Computed values

ScRh4In3 in R-3m, +6.75% shear strain between [1-100] and [0001] by r²SCAN (remark: doubtful: the average over energy may be far from the value at the Fermi level itself, and can even change the other way) => electronic DOS in a window of about ±0.2 eV centered on the Fermi energy 0.464 states/eV per atom
La2Ni3MnSi4 in P-4m2, tetragonal, on the lattice of La2Ni3MnGe4 by GGA-PBEsol => electronic DOS in a window of about ±0.2 eV centered on the Fermi energy 0.581 states/eV per atom, Voigt–Reuss–Hill shear modulus 54.67 GPa, E_VRH 137.0 GPa, c11 176.6 GPa, c12 33.28 GPa, c13 66.70 GPa
NbRu4Al3 in P4/mmm, tetragonal by r²SCAN => electronic DOS in a window of about ±0.2 eV centered on the Fermi energy 0.506 states/eV per atom, Voigt–Reuss–Hill shear modulus 118.8 GPa, E_VRH 304.6 GPa, c11 398.3 GPa, c12 146.2 GPa, c13 151.0 GPa
PtZn2Ge in P63/mmc, hexagonal, +3% biaxial strain in the (0001) plane by r²SCAN => electronic DOS in a window of about ±0.2 eV centered on the Fermi energy 0.161 states/eV per atom, strain-induced change in total energy 27.24 meV atom⁻¹, average in-plane stress (σ_xx + σ_yy)/2 (tensile > 0) 8.595 GPa
LaSmRh4Si4 in Cmmm, orthorhombic, -1% biaxial strain in the (010) plane by PBEsol+U => electronic DOS in a window of about ±0.2 eV centered on the Fermi energy 0.437 states/eV per atom, degree of spin polarisation around E_F 3.13 %
UAgSn in P63/mmc, hexagonal by PBEsol+SOC => electronic DOS in a window of about ±0.2 eV centered on the Fermi energy 1.653 states/eV per atom, maximum local spin moment 2.290 μ_B, largest absolute orbital contribution to an atom's magnetic moment 1.460 μ_B
TaCu in Cmcm, orthorhombic by GGA-PBEsol => electronic DOS in a window of about ±0.2 eV centered on the Fermi energy 0.712 states/eV per atom, average electron speed at the Fermi level 3.679 10⁵ m/s, Voigt–Reuss–Hill shear modulus 59.96 GPa, E_VRH 163.0 GPa, ν_H 0.359, longitudinal sound velocity v_l (polycrystalline) 4.422 km s⁻¹
MnCu2B4 in Immm, orthorhombic by r²SCAN+rVV10 => electronic DOS in a window of about ±0.2 eV centered on the Fermi energy 0.254 states/eV per atom, degree of spin polarisation around E_F 25.37 %, maximum local spin moment 2.920 μ_B
HfPd6Sn in P4/mmm, tetragonal, on the lattice of HfRh6Sn by GGA-PBEsol => electronic DOS in a window of about ±0.2 eV centered on the Fermi energy 0.172 states/eV per atom
Ti2CuAl in Pmmm, orthorhombic, at 12 GPa by GGA-PBEsol => electronic DOS in a window of about ±0.2 eV centered on the Fermi energy 0.810 states/eV per atom
MgZn2 in C2/c, monoclinic, +1.5% biaxial strain in the (001) plane, other dimensions held by GGA-PBEsol => electronic DOS in a window of about ±0.2 eV centered on the Fermi energy 0.261 states/eV per atom, strain-induced change in total energy 1.362 meV atom⁻¹
BaLa2Ir in R-3m, +1% biaxial strain in the (0001) plane, other dimensions held by GGA-PBEsol => electronic DOS in a window of about ±0.2 eV centered on the Fermi energy 0.906 states/eV per atom, average electron speed at the Fermi level 2.949 10⁵ m/s, strain-induced change in total energy 1.705 meV atom⁻¹, average in-plane stress (σ_xx + σ_yy)/2 (tensile > 0) 0.662 GPa